Simulation summary

formula & space group & case & method & remark & result \\
\hline
ZnS (zinc sulfide) & P6$_3$mc & (0001) biaxial strain, ε = +0.8% & PET-MAD-S 1.6 (machine-learned potential) & - & strain energy E$_s$ 1.189 meV per atom; half-trace of the in-plane stress tensor (compression negative) 1.206 GPa \\
α-lanthanum sulfide & - & (001) biaxial strain, ε = +1% & DFT-PBE & - & strain energy E$_s$ 1.914 meV per atom; half-trace of the in-plane stress tensor (compression negative) 1.189 GPa \\
HfZr5N6 & C2/m & -1% biaxial strain in the (100) plane & PET-OMAD-S (machine-learned potential) & - & strain energy E$_s$ 3.424 meV per atom; half-trace of the in-plane stress tensor (compression negative) -4.794 GPa \\
low-temperature 4H-strontium manganite & - & (001) biaxial strain, ε = -1.5% & SevenNet-l3i5+D3(BJ) (machine-learned potential) & not the ground state & strain energy E$_s$ 4.237 meV per atom; half-trace of the in-plane stress tensor (compression negative) -3.865 GPa \\
WCo$_7$ & Pmm2 & (100) biaxial strain, ε = +1% & PET-OMat-S (machine-learned potential) & - & strain energy E$_s$ 2.368 meV per atom; half-trace of the in-plane stress tensor (compression negative) 3.323 GPa \\
Nb2CuAl & Pmmm & +2% biaxial strain in the (001) plane & DFT-r2SCAN & doubtful & strain energy E$_s$ 10.05 meV per atom \\
Cd$_5$HgS$_2$Se$_4$ & P3m1 & (0001) biaxial strain, ε = +2.4% & DFT (LDA) & - & strain energy E$_s$ 8.575 meV per atom; half-trace of the in-plane stress tensor (compression negative) 2.140 GPa \\
SnPt$_4$Se$_{10}$ & - & 2D slab, +3% equibiaxial in-plane strain & DFT-PBEsol & - & strain energy E$_s$ 19.45 meV per atom; mean normal membrane stress (tension positive) 2.500 N/m \\
Y2GeSnO7 & Cm & -2.25% biaxial strain in the (010) plane & PET-OMat-S (machine-learned potential) & - & strain energy E$_s$ 7.683 meV per atom; half-trace of the in-plane stress tensor (compression negative) -3.528 GPa \\
ordered Sc$_{0.5}$In$_{0.5}$N & C2/m & (001) biaxial strain, ε = +0.75% & DFT (LDA) & - & strain energy E$_s$ 1.611 meV per atom; half-trace of the in-plane stress tensor (compression negative) 3.186 GPa \\
CuGaAsCl & I2$_1$2$_1$2$_1$ & (100) biaxial strain, ε = -2.4% & DFT-PBE & - & strain energy E$_s$ 4.646 meV per atom; half-trace of the in-plane stress tensor (compression negative) -1.310 GPa; harmonic average of the effective mass of holes over crystal directions 0.935 mₑ \\
Sr$_2$AlTaO$_6$ (strontium aluminum tantalate) & P4/mmm & (001) biaxial strain, ε = +1.5% & DFT-r2SCAN & - & strain energy E$_s$ 6.434 meV per atom; half-trace of the in-plane stress tensor (compression negative) 5.756 GPa \\
Al3P2As & Imm2 & +1% uniaxial strain along [001] & AM05 & - & strain energy E$_s$ 0.531 meV per atom; σ$_{uniaxial}$ (tensile > 0) 0.812 GPa \\
Cu2HgSiSe4 & I-4 & -2.4% biaxial strain in the (001) plane & MACE-MPA-0+D3(BJ) (machine-learned potential) & - & strain energy E$_s$ 4.299 meV per atom; half-trace of the in-plane stress tensor (compression negative) -1.293 GPa \\
ordered Hf$_{0.5}$Zr$_{0.5}$O$_2$ & I4$_1$/a & uniaxial strain ∥ [001]: +1.5%, transverse dimensions constant & SevenNet-l3i5 (machine-learned potential) & - & strain energy E$_s$ 1.888 meV per atom; σ$_{uniaxial}$ (tensile > 0) 3.387 GPa \\
rock salt tin selenide & - & uniaxially strained by -1.5% along [001] & DFT (LDA) & - & strain energy E$_s$ 3.029 meV per atom; σ$_{uniaxial}$ (tensile > 0) -2.538 GPa \\